Computed values

Crystal	Space group	System	Method	Remark	Result
(110) Si2CGe surface	Fmm2	6.5 Å thick	PBEsol	-	ionization energy 4.8 eV
Co3Al4	R-3m	(0001) surface, 6.4 Å film	WC	-	workfunction 4.4 eV
(001) Nb2Co7 surface	C2/m	17.5 Å thick	r²SCAN	doubtful	net magnetization 1.1 μB/atom
LaRhGe	-	slab cut parallel to the (11-20) plane, thickness t ≈ 8 Å (ordered-cell indices)	vdW-DF2	-	electronic DOS in a window of about ±0.2 eV centered on the Fermi energy 0.706 states/eV per atom
TiRh2Au6	Immm	-	LDA	doubtful: it includes the strain energy of another functional's geometry	excess enthalpy over a mechanical mixture of I4/mmm TiRh8 and I4/mmm TiAu8 31.49 meV atom⁻¹
HgSb2Se2Cl2	C2/m	-	r²SCAN	doubtful	m_h* (harmonic average over directions) 2.346 mₑ
Zr5S2	C2/c	-	r2SCAN+SOC	doubtful: it includes the strain energy of another functional's geometry	E_f -1.0 eV/atom
Nb3WCN3	P3m1	-	HSE12s	-	electronic DOS in a window of about ±0.2 eV centered on the Fermi energy 0.083 states/eV per atom
Na2YScSe4	P2/m	neutral Y-on-Na antisite defect (site 1 of 2), relative to the pure elements, supercell of 32 atoms	AM05	doubtful: it includes the strain energy of another functional's geometry	defect formation energy -0.4 eV
(11-20) YAlCO surface	P6_3mc	5.1 Å thick	r²SCAN	-	specific surface energy 1.9 J m-2
NdH2O2Cl	P21/m	(010) surface, 3.8 Å film	PBEsol	-	largest local magnetic moment (spin contribution) 2.876 μB
La3CdAlS7	P63	neutral Li interstitial, 24-atom cell, from the pure elements	WC	doubtful: it includes the strain energy of another functional's geometry	defect formation energy 0.0 eV
Ca2TiVO6	C2/m	-	PBEsol	doubtful: the cell isn't fully relaxed	electronic DOS in a window of about ±0.4 eV centered on the Fermi energy 0.319 states/eV per atom; spin polarisation near the Fermi level 54.79 %; largest local magnetic moment (spin contribution) 0.612 μB
(100) Sr3BiS4 surface	I4/mmm	9.0 Å thick	PBEsol	doubtful	workfunction 2.7 eV
Ge2Ga2Bi2SeS	Pm	-	HSE06+D3	-	calculated bandgap 0.5 eV
Ba4SrSn3O12	Im-3m	neutral Sn vacancy defect, supercell of 40 atoms	r²SCAN	-	electronic DOS in a window of about ±0.4 eV centered on the Fermi energy 0.931 states/eV per atom
(10-10) Co2AlSi2 surface	P-3m1	13.5 Å thick	SevenNet-l3i5 (machine-learned potential)	-	specific surface energy 2.0 J m-2
(100) SrLaAgSe3 surface	P2_1/m	15.3 Å thick	HSE06	-	calculated direct gap E_g,dir 2.109 eV
Hf2AlB6	-	slab cut parallel to the (10-10) plane, thickness ≈ 9 Å, indexed as {11-20} in the underlying hexagonal cell, Nb substituted for the outermost Hf	HSEsol+SOC	-	calculated bandgap 0.0 eV
KTlCl2	R3m	-	r²SCAN	-	volume per atom 32 Å³ per atom
Ta3NbNi2Si4	Cm	-	MACE-MPA-0 (machine-learned potential)	-	K_0 229 GPa
PbCdSe2	C2/m	Li replacing Pb (site 1 of 2), 1 out of 12	TM	doubtful: it includes the strain energy of another functional's geometry	substitution energy -0.6 eV
(10-10) RbTlI2 surface	R-3m	5.8 Å thick	N12-SX	doubtful: it includes the strain energy of another functional's geometry	specific surface energy 0.1 J m-2
(311) L12 Pt3Ag surface	-	5.9 Å thick	r2SCAN+SOC	-	specific surface energy 1.8 J m-2
SrIr2P2	P3_2	Ni replacing Ir (site 2 of 2), 1 out of 18	r2SCAN+rVV10	-	calculated E_LUMO − E_HOMO 0.000 eV
(100) Zr3Fe surface	Cmcm	6.5 Å thick	EAM (force field)	-	specific surface energy 1.9 J m-2
MgCdS2	P3m1	-	revM06	-	calculated largest energy gap near the Fermi level 4.272 eV; calculated E_LUMO − E_HOMO 4.272 eV
lautite (CuAsS)	Pnma	Cl substituting for S, 1 in 8	HSE06	-	substitution energy 0.7 eV
(110) NbRhAl2 surface	P4/mmm	4.1 Å thick	PBEsol	-	calculated bandgap 0.0 eV
LiCl	-	slab cut parallel to the (110) plane, thickness ~12 Å, Cu replacing the outermost Li atoms	MS-PBEl	-	electron affinity 3.5 eV
(11-20) NiAgCu2Al6 surface	P3m1	6.2 Å thick	PBEsol	-	workfunction 4.6 eV
V10Co	C2/m	(001) surface, 11.1 Å film	r²SCAN	-	specific surface energy 3.2 J m-2